Simulation summary

Task: estimate the DFT (r2SCAN) result for substitutional iron on the rhodium site (4-fold site) in YRh₆Si₄ [P-6m2] (1 out of 18).
Answer: ΔE_sub 2.0 eV

Q: What does rVV10 give for substitutional cadmium on the indium site (site 1 of 4) in ordered In₀.₅Ga₀.₅Se₀.₈₇₅Te₀.₁₂₅ [P1] (1 out of 8)?
A: The ΔE_sub is 0.6 eV.

Q: What does hybrid DFT (HSE06) give for substitutional hafnium on the tantalum site in TaIr₂Cu [P4/mmm] (1 out of 8)?
A: The ΔE_sub is -1.1 eV.

Task: estimate the SG4 result for substitutional magnesium on the calcium site in ordered Sr₀.₅Ca₀.₅NbO₃ [I-42m] (1 out of 4) (remark: doubtful: it includes the strain energy of another functional's geometry).
Answer: ΔE_sub 2.3 eV

Q: What does DFT (LDA) give for Fe substituting for Ni in delta-Al3Ni2 [P-3m1] (1 in 18) (remark: doubtful: it includes the strain energy of another functional's geometry)?
A: The ΔE_sub is 0.9 eV.

Q: What does PET-OMat-S (machine-learned potential) give for Cd substituting for Au in Ca2Pd3AuSi4 [P-4m2] (1 in 4)?
A: The ΔE_sub is 0.9 eV.

Q: What does SevenNet-l3i5 (machine-learned potential) give for substitutional chromium on the niobium site in NbW₇ [P4/mmm] (1 out of 4)?
A: The ΔE_sub is 0.4 eV.

Task: estimate the DFT-PBEsol result for substitutional lithium on the silver site in Au₄Ag [I4/mmm] (1 out of 5).
Answer: ΔE_sub -1.0 eV

Task: estimate the optB86b-vdW result for substitutional lead on the copper site in K₂CuNbS₄ [Fddd] (1 out of 4) (remark: doubtful: it includes the strain energy of another functional's geometry).
Answer: ΔE_sub 1.9 eV

Task: estimate the DFT (r2SCAN) result for substitutional cobalt on the manganese site in MnFe₃N₄ [I-42m] (1 out of 4).
Answer: ΔE_sub 0.5 eV

Task: estimate the DFT-PBEsol result for substitutional aluminum on the zinc site in LaAgZn₂ [Fm-3m] (1 out of 16).
Answer: ΔE_sub 0.0 eV

Q: What does rVV10 give for substitutional mercury on the zinc site in ordered Mg₁.₅Zn₀.₅ScAu [P-4m2] (1 out of 4)?
A: The ΔE_sub is 0.0 eV.